the reaction Ti(N(CH3)2)2Cl2* → Ti(N(CH3)2)Cl2* + N(CH3)2* on Si-terminated C54-TiSi2(111) precovered with 17.6 Ti per nm², 1.36 nm² cell by harmonic transition-state theory on rev-vdW-DF2 (remark: this method missed its lab check on clean surfaces' barriers; the program warned about an electronic state; may be too fast, as any rise to the separated fragments isn't counted) -> log10 of the reaction probability per collision from the gas (300 °C) 0.0
surface dissociation step H₂(ad) → 2 H(ad) on ruthenium(0001) with a pre-existing fluorine coverage of 11.8 atoms per nm², A = 1.02 nm² by harmonic transition-state theory on r2SCAN+rVV10//rev-vdW-DF2 (remark: the same calculation in rev-vdW-DF2 missed its lab check on clean surfaces' barriers) -> log10 of the forward rate constant in s⁻¹ (200 °C) 6.9, log10 of the forward rate constant in s⁻¹ (300 °C) 7.4, log10 of the forward rate constant in s⁻¹ (400 °C) 7.8, log10 of the backward rate constant in s⁻¹ (300 °C, per site at unit coverages) 11.6, log10 of the reaction probability per collision from the gas (300 °C, if the layer doesn't block it) -4.6
Nb₄N₃ (I4/mmm), osmium-on-nitrogen substitution, lowest-energy inequivalent site by r2SCAN -> Bader charge of Os -1.70 e, magnetic moment of Os 0 μB, relaxation volume 18.7 Å³, shortest Os-Nb distance 2.40 Å
gas-phase reaction In(NMe2)2(OH) → In(NMe2)2 + OH by a collision-limit estimate on r2SCAN-D4//PBE0-D3(BJ) (remark: not checked against measurements) -> log10 of an upper bound on the high-pressure rate constant in s⁻¹ (300 °C) -11.7
amorphous form of Ga₂O₃, O atom (bonded to 3 Ga; 3.93 Å from the defect) at an O vacancy (charge 0; the missing O was bonded to 3 Ga; nearest metals Ga at 1.4 Å, Ga at 1.6 Å, Ga at 2.3 Å, Ga at 3.1 Å and Ga at 3.6 Å) by r2SCAN (remark: not checked against measurements; a learned potential made the glass; with the core hole its sign may differ) -> initial-state O 1s binding-energy shift (relative to its element's mean in the defect-free film) 0.08 eV, initial-state O 1s binding-energy shift (relative to the same atom without the defect) -0.01 eV
monoclinic ZrO2 (P21/c), Sr on Zr's site, net spin 2 μB at charge +2 and 1 μB at charge +1, in a metastable form at charge +1 by HSE06 (remark: the same atoms are lower as another defect; the host also self-traps holes; such energies were too low in their lab check) -> vertical photoionization energy (hole release from charge +2) 1.80 eV
the reaction Ta(CH3)3Cl2* → Ta(CH3)3Cl* + Cl* on Si-terminated TaSi2(10-12) precovered with 17.7 Ta per nm², 1.53 nm² cell by rev-vdW-DF2 (remark: the layer has a lower arrangement that the search missed; the barrier may be far too high, as the path may not begin at the reactant's lowest pose; the surface itself rearranges) -> Ta-Cl distance in the transition state (breaking bond) 2.87 Å, magnitude of the transition state's imaginary frequency (rigid slab) 65 cm-1, net Bader charge on the adsorbate in the transition state -2.12 e, zero-point correction to the forward barrier -0.09 eV
wurtzite ZnO (P6₃mc), defect pair of a silver-on-zinc substitution and the zinc vacancy, spin-polarized, total moment 1 μB at charge state -2 and 0 μB at charge state -3 by DD-r2SCAN (remark: the pair isn't bound at some charges) -> transition level above valence band (-2/-3) 2.73 eV, transition level below conduction band (-2/-3) 0.62 eV
unmodified nickel (111), ordered monolayer of the sulfonic acid C4H10O3S (R-SO3H → RSO3* + ½ H2, R = butyl), surface density 3.85 molecules per nm², 1 in each cell by optB88-vdW on rev-vdW-DF2 geometries (remark: not checked against measurements) -> reaction energy per molecule (from the uncoated surface and the gas, negative if favourable) -1.55 eV
the aqueous cleavage of the Si-N bond of SiF2-NH in the ring SiF2NH(SiH2NH) (a cluster model of silicon nitride) by water, 3 further explicit waters, in pure water, associative path by DLPNO-CCSD(T)/CBS//B3LYP-D4 plus ωB97M-V/SMD solvation (remark: this method missed its lab check) -> Gibbs energy of the product complex relative to the separated reactants (25 °C) -112.9 kJ/mol
Co on the Mo site at the tetragonal MoSi₂(110)‖β-Si₃N₄(0001) coincidence interface, one solute atom per 0.53 nm², with Si₃N₄ strained 3.1% and 2.8% to fit a 3:1 surface-cell match at 29.9° rotation by RPBE (remark: not checked against measurements; an idealized interface, with no sites tried inside the Si3N4) -> segregation energy from a substitutional site in bulk MoSi2 (negative if bound) (most stable site) -2.75 eV
α-cristobalite SiO₂(101) bearing 4.9 single silanols per nm² plus 2.5 added HCl per nm², one impact of a neutral 50 eV Ar atom, incident along the normal, on a line that passes 1.64 Å from O 0.3 Å below the top and 1.97 Å from H at the top, slab at 0 K, depths below the host's highest atom, negative above it by r2SCAN molecular dynamics (remark: one trajectory, not a mean) -> kinetic energy of the projectile (at 0.8 fs) 50.01 eV, kinetic energy of the projectile (at 5 fs) 49.98 eV, kinetic energy of the projectile (at 9.2 fs) 49.92 eV, kinetic energy of the projectile (at 13.4 fs) 49.82 eV, kinetic energy of the projectile (at 17.6 fs) 49.30 eV, kinetic energy of the projectile (at 21.8 fs) 47.33 eV